When a free-standing 0.76 nm thick (111) film of RuSi (space group Pm-3m) (9 atomic layers, both faces Si-terminated) is calculated with RPBE on rescaled r²SCAN geometries, the density of states at the Fermi level is 0.523 states/(eV atom).

We ran r²SCAN on a free-standing 1.27 nm thick (10-10) film of TaN (space group P-6m2) (10 atomic layers, unlike faces with the top one Ta-terminated) (remark: a slightly lower magnetic state may exist) and found that its density of states at the Fermi level is 0.340 states/(eV atom).

We ran GGA-PBEsol on randomly placed W atoms on Al sites in Al5W (space group P6322) (6.2 per 100 lattice sites, or 8% of the Al sites) and found that its density of states at the Fermi level is 0.30 states/(eV atom).

When a substrate-free layer, 0.21 nm thick, parallel to the (110) plane of cubic IrAl (space group No. 221) (1-atom-thick layer) is calculated with r²SCAN (remark: magnetic here, unlike the bulk, perhaps spuriously), the density of states at the Fermi level is 0.867 states/(eV atom).

We ran PBEsol + non-self-consistent spin-orbit coupling on rescaled r²SCAN geometries on a free-standing wire, 1.06 nm across and running along [010], of orthorhombic rhodium silicide (space group No. 62) (20 atoms per unit cell, composition Rh10Si10) (remark: partly reconstructed from the ideal cut) and found that its density of states at the Fermi level is 0.715 states/(eV atom).

When N atoms dispersed at random in the lattice interstices of cubic tantalum (space group No. 229) (defect-to-lattice-site ratio 3.0:100) is calculated with r²SCAN on PBEsol geometries, the density of states at the Fermi level is 1.1 states/(eV atom).

We ran PBEsol on rescaled r²SCAN geometries on a free-standing 0.86 nm diameter [010] nanowire of PtSi (space group Pnma) (14 atoms per repeat, as Pt7Si7) (remark: partly reconstructed from the ideal cut) and found that its density of states at the Fermi level is 0.399 states/(eV atom).

When Si randomly substituted for Mo in cubic trimolybdenum silicide (space group No. 223) (16% of Mo sites, equivalent to 12.0 per 100 total lattice sites) is calculated with r²SCAN on PBEsol geometries, the density of states at the Fermi level is 0.50 states/(eV atom).